Calculated properties

Crystal	Space group	Theory	Result
magnesium dimolybdate	P2_1	r2SCAN meta-GGA	electron mass (at 17° from the normal to the ab plane) 4.9 m_e; electron mass (along b) 11 m_e; electron mass (at 17° from a) 26 m_e
NiSnF6·6H2O	R-3	r²SCAN+U+rVV10	effective density of valence states at 300 K 8.8e+20 per cm³; distance to the next valence band of its spin 0.00 eV; distance to the valence top of the other spin 0.18 eV
RbBiMnCl6	P-31c	r²SCAN+U+rVV10 shifted to the HSE06 gap	refractive index at 589 nm (across c) 1.87; refractive index at 589 nm (along c) 1.82
La2ZnCrO6	P-1	r²SCAN+U shifted to the HSE06 gap	refractive index at 589 nm (at 36° from c) 2.22; refractive index at 589 nm (at 22° from a) 2.38; refractive index at 589 nm (at 25° from b) 2.44
PtInGe	P4/nmm	r2SCAN meta-GGA	unscreened plasma energy of free electrons 5.94 eV; least unscreened plasma energy over polarisations 5.46 eV; lowest plasmon 14.09 eV; plasmonic quality −ε1/ε2 at 633 nm 0.86; sunlight absorbed by an opaque piece 31 %; daylight through a 10 nm film 32 %
LaSnSb2	P4/nmm	r²SCAN+rVV10	plasma frequency 4.91 eV; rms Fermi velocity 6.77 ×10⁵ m/s; resistivity times mean free path 15.8 ×10⁻¹⁶ Ω m²; lowest plasma frequency 2.98 eV; highest plasma frequency 5.63 eV; resistivity times mean free path along best axis 12.8 ×10⁻¹⁶ Ω m²
FeAuTe4	C2/m	r²SCAN+rVV10	net moment 0.44 μB per atom
NaMg4(AsO4)3	I-42d	r2SCAN meta-GGA	theoretical band gap 4.38 eV
TaRuIrGa	I-4m2	r2SCAN meta-GGA	shear modulus 111 GPa; Young's modulus 292 GPa; Poisson ratio 0.32; density 15.2 g/cm³; hydrostatic bulk modulus 266 GPa; universal anisotropy index 0.44
Li3AgU3Se8	R-3m	r2SCAN meta-GGA	mean Bader basin volume (Li) 4.2 Å³; mean Bader basin volume (Ag) 19.8 Å³; mean Bader basin volume (U) 20.7 Å³; mean Bader basin volume (Se) 34.6 Å³
K3Sm(PO4)2	P21/m	r2SCAN meta-GGA	mean Bader charge (K) 0.87 e; mean Bader charge (Sm) 2.32 e; mean Bader charge (P) 3.85 e; mean Bader charge (O) -1.58 e
Li2NiP2O7	P2_1	r²SCAN+U	electron density of states mass 26 m_e; effective density of conduction states at 300 K 3.3e+21 per cm³; distance to the next conduction band of its spin 0.09 eV; hole mass 5.6 m_e; hole density of states mass 9.2 m_e; effective density of valence states at 300 K 6.9e+20 per cm³